Computed values

## HfGaAl (P4/nmm), (100) surface, 5.8 Å film
r2SCAN results
surface energy: 1.80 J m-2